Calculated properties

## wurtzite gallium nitride, Rh$_{\mathrm{i}}$ defect, charge +2, spin 1/2, about Cs symmetry, nucleus: Ga with 4 N at 1.93 to 2.01 Å, 4.14 Å from the atom with the most spin, mean of 2 alike
HSE results
C$_{Q}$(⁶⁹Ga): 25.8 MHz
quadrupole asymmetry parameter: 0.11
N↑ − N↓ in the atom's Voronoi cell: 0.004 electrons
PAW-sphere s spin population of the atom: 0.002 electrons
p-projected spin magnetization within the atom's PAW sphere: 0.003 electrons

## Ta$_{2}$C (tantalum hemicarbide) (#164), Pd$_{\mathrm{C}}$ defect
PBEsol on r2SCAN geometries results
remark: not checked against measurements
solution energy of Pd relative to bulk Pd and diamond: 6.76 eV

## amorphous In-Ga-O with In:Ga = 1:5, Ga atom (neighbours O at 1.93, 1.94, 1.98 and 1.99 Å; H at 1.58 Å; nearest metal Ga at 2.85 Å; 1.58 Å from the defect) at interstitial H (charge -1; as H on metal; nearest metals Ga at 1.6 Å, Ga at 2.1 Å, In at 2.9 Å, Ga at 3.0 Å and Ga at 3.0 Å)
LAK on r2SCAN geometries results
remark: such values missed their lab check; a learned potential made the glass; usually not the lowest form at this charge
⁷¹Ga C_Q: 11.7 MHz
η (EFG): 0.85

## aminated (001) surface of monoclinic HfO$_{2}$ with 3.8 bridging NH$_{2}$ and 3.8 bridging OH groups per nm², Hf atom (bonded to 4 N, and to O and N of the surface) of intact adsorbed Hf(NMe2)4, coverage 0.95 per nm²
PBEsol ΔSCF on r2SCAN+rVV10 geometries results
remark: its lab check passed, but had no case like this; the surface is metastable, as it has a lower form; its calibration, in a metal, may not carry over; at best metastable, as a reacted form is lower; less sure for a transition metal in a compound
Hf 4f7/2 binding energy (referenced to the vacuum level of the adsorbate-free surface, calibrated to one measured line): 19.57 eV

## O vacancy complexed with 2 H near the Al$_{2}$O$_{3}$/Ga-terminated GaAs(001) heterointerface, 0.1 Å into the amorphous Al2O3 from interface 1, the upper cation-terminated (001) face of GaAs against Al2O3
HSE results
remark: one site in one model
M$_{tot}$ (spin) for charge state -1: 1 μB
largest atomic Hirshfeld spin population, on Ga, charge state -1: 0.19 μB

## SiC (silicon carbide) (#216), in compression along [100], other stresses relaxed
GGA-PBEsol results
compressive Cauchy stress at a compressive strain of 24%: 42.8 GPa
compressive Cauchy stress at a compressive strain of 26%: 43.6 GPa
compressive Cauchy stress at a compressive strain of 28%: 44.6 GPa
compressive Cauchy stress at a compressive strain of 30%: 45.8 GPa

## Ti(CH$_{3}$)Cl* → TiCl* + CH$_{3}$* on Si/Ti-terminated Ti$_{5}$Si$_{3}$(0001)
optB88-vdW//rev-vdW-DF2 results
remark: this method puts whole depositions too far uphill; the program warned about an electronic state
surface reaction energy ΔE, each adsorbate in its own cell: -0.55 eV

## sinoite (disilicon dinitride oxide), Cu$_{\mathrm{Si}}$ defect, net spin 1 μB at charge -2 and 0 μB at charge -3
HISS results
remark: such barriers missed their lab check, and real ones can be far lower
electron capture barrier E$_{b}$ (classical, CCD, initial charge state q = -2): 0.08 eV
non-radiative electron-capture barrier by Marcus theory, starting from charge state -2: 0.05 eV

## gaseous Nb(SiMe3)F4, name: tetrafluoro(trimethylsilyl)niobium
ωB97X-D3(BJ) results
r(Nb-Si): 2.608 Å
distance from the Nb centre to the nearest ligand F atom: 1.854 Å
center-to-ligand d$_{max}$(Nb–F): 1.877 Å
smallest F–Nb–F valence angle: 93 °
largest fluorine–niobium–fluorine bond angle: 163 °
smallest F–Nb–Si bond angle: 79 °

## zinc-blende aluminum arsenide (#216), (C$_{\mathrm{As}}$ + Vac$_{\mathrm{As}}$) complex, charge +2, atom: Al with 1 C at 1.95 Å and 2 As at 2.46 Å, 1.9 Å from the defect
PBEsol ΔSCF on r2SCAN geometries results
remark: such values missed their lab check, which had only other elements; one k-point can split like atoms by about 0.3 eV
ΔBE(Al 2p) vs. defect-free bulk: 1.01 eV

## amorphous Ga-Zn-O with Ga:Zn = 2:1, O atom (bonded to 1 Ga and 2 Zn; 3.88 Å from the defect) at an O vacancy holding one H (charge -1; as H on metal; the missing O was bonded to 2 Ga and 1 Zn; nearest metals Ga at 1.8 Å, Ga at 1.9 Å, Ga at 3.1 Å, Ga at 3.1 Å and Zn at 3.3 Å)
r²SCAN results
remark: not checked against measurements; a learned potential made the glass; metals trap two of the electrons; without the cell's charged background, about 0.2 eV higher per unit of positive charge; with the core hole its sign may differ
initial-state O 1s core-level shift (CLS) from the mean O binding energy in the defect-free film: -0.35 eV
ΔE$_{B}$(O 1s, initial state) with respect to the same site in the defect-free cell: -0.11 eV

## W in place of Ti at the (131) twin boundary in C54-phase TiSi$_{2}$, 2.74 solute atoms per nm², with a the shortest axis and c the longest
r2SCAN + Landauer transport results
remark: this method missed its lab check on pure metals' clean boundaries; the solute hardly binds there; the solute's site lies off the boundary plane; may not be converged
increase in resistance-area product over the clean boundary: 0.64 fΩ m²
area-normalized resistance: 2.58 fΩ m²
1 − T̄ (T̄ = mean electron transmission probability): 61.7 %
Landauer conductance per unit cross-sectional area: 0.2390 ×10¹⁵ S/m²